{"formula": "α-aluminum oxide", "sg": "R-3c", "case": "substitutional Os on the Al site, charge +3, spin 1, about C1 symmetry, nucleus: O with 1 Os at 1.84 Å and 3 Al at 1.94 to 2.19 Å, 1.84 Å from the atom with the most spin", "xc": "hybrid DFT (HSE06)", "oxygen-17 hyperfine interaction tensor eigenvalue closest to zero [MHz]": 6.04, "¹⁷O A-tensor eigenvalue of intermediate magnitude [MHz]": 7.62, "¹⁷O HFC principal value Aii (greatest in magnitude) [MHz]": -25.1, "core-polarisation term of the isotropic ¹⁷O HFCC [MHz]": 7.57}
{"formula": "hafnium orthosilicate", "sg": "I4_1/amd", "case": "defect pair of substitutional Ti on the Hf site and a Si vacancy, charge -3, spin 1/2, about Cs symmetry, nucleus: O with 1 Si at 1.62 Å and 2 Hf at 2.26 to 2.27 Å, 2.21 Å from the atom with the most spin", "xc": "hybrid DFT (HSE06)", "oxygen-17 hyperfine interaction tensor eigenvalue closest to zero [MHz]": -69.4, "¹⁷O A-tensor eigenvalue of intermediate magnitude [MHz]": -69.7, "¹⁷O HFC principal value Aii (greatest in magnitude) [MHz]": -112, "core-polarisation term of the isotropic ¹⁷O HFCC [MHz]": 10.2}
{"formula": "monoclinic hafnia", "case": "defect pair of substitutional Nb on the Hf site and an O vacancy, charge -1, spin 1, on the O site with 4 Hf at a mean 2.20 Å, about C1 symmetry, nucleus: O with 3 Hf at 2.14 to 2.17 Å and 1 Nb at 2.24 Å, 2.24 Å from the atom with the most spin", "xc": "hybrid DFT (HSE06)", "oxygen-17 hyperfine interaction tensor eigenvalue closest to zero [MHz]": 0.44, "¹⁷O A-tensor eigenvalue of intermediate magnitude [MHz]": -2.29, "¹⁷O HFC principal value Aii (greatest in magnitude) [MHz]": 4.72, "core-polarisation term of the isotropic ¹⁷O HFCC [MHz]": 1.01}
{"formula": "quartz (silicon dioxide)", "sg": "P3_221", "case": "defect pair of substitutional Al on the Si site and substitutional Ga on the Si site, charge -1, spin 1/2, about C1 symmetry, nucleus: O with 1 Al at 1.82 Å and 1 Ga at 1.90 Å, with the most spin", "xc": "hybrid DFT (HSE06)", "oxygen-17 hyperfine interaction tensor eigenvalue closest to zero [MHz]": 85.6, "¹⁷O A-tensor eigenvalue of intermediate magnitude [MHz]": 87.8, "¹⁷O HFC principal value Aii (greatest in magnitude) [MHz]": -316, "core-polarisation term of the isotropic ¹⁷O HFCC [MHz]": 113}
{"formula": "ordered Hf0.5Zr0.5O2", "sg": "Pc", "case": "substitutional Y on the Hf site, polar orthorhombic phase, Hf and Zr in alternate (001) planes, charge 0, spin 1/2, about C1 symmetry, nucleus: O with 2 Hf at 2.13 to 2.21 Å, 1 Zr at 2.29 Å and 1 O at 2.36 Å, with the most spin", "xc": "hybrid DFT (HSE06)", "remark": "a lower, rearranged state exists; the defect's images may have set the spin's place", "oxygen-17 hyperfine interaction tensor eigenvalue closest to zero [MHz]": 42.7, "¹⁷O A-tensor eigenvalue of intermediate magnitude [MHz]": 44.2, "¹⁷O HFC principal value Aii (greatest in magnitude) [MHz]": -247, "core-polarisation term of the isotropic ¹⁷O HFCC [MHz]": 83.4}
{"formula": "m-zirconium dioxide", "case": "substitutional Pd on the Zr site, charge +1, spin 1/2, about C1 symmetry, nucleus: O with 3 Zr at 2.03 to 2.18 Å, 2.99 Å from the atom with the most spin", "xc": "hybrid DFT (HSE06)", "remark": "a lower, rearranged state exists", "oxygen-17 hyperfine interaction tensor eigenvalue closest to zero [MHz]": 0.39, "¹⁷O A-tensor eigenvalue of intermediate magnitude [MHz]": 0.64, "¹⁷O HFC principal value Aii (greatest in magnitude) [MHz]": -11.4, "core-polarisation term of the isotropic ¹⁷O HFCC [MHz]": 3.22}
{"formula": "rutile SnO2", "sg": "P42/mnm", "case": "W on Sn's site, charge +1, spin 1/2, about D2h symmetry, nucleus: O with 3 Sn at 2.06 Å, 3.61 Å from the atom with the most spin, mean of 4 alike", "xc": "hybrid DFT (HSE06)", "remark": "sensitive to the k-mesh", "oxygen-17 hyperfine interaction tensor eigenvalue closest to zero [MHz]": -0.64, "¹⁷O A-tensor eigenvalue of intermediate magnitude [MHz]": -1.25, "¹⁷O HFC principal value Aii (greatest in magnitude) [MHz]": -1.38, "core-polarisation term of the isotropic ¹⁷O HFCC [MHz]": 0.02}
{"formula": "cubic yttria", "case": "defect pair of substitutional Si on the Y site and an O vacancy, charge 0, spin 1/2, on the Y site with 6 O at a mean 2.28 Å, about C1 symmetry, nucleus: O with 1 Si at 1.68 Å and 3 Y at 2.41 to 2.48 Å, 1.68 Å from the atom with the most spin", "xc": "hybrid DFT (HSE06)", "remark": "this charge is never the stable one", "oxygen-17 hyperfine interaction tensor eigenvalue closest to zero [MHz]": 0.18, "¹⁷O A-tensor eigenvalue of intermediate magnitude [MHz]": 1.67, "¹⁷O HFC principal value Aii (greatest in magnitude) [MHz]": -21.1, "core-polarisation term of the isotropic ¹⁷O HFCC [MHz]": 4.97}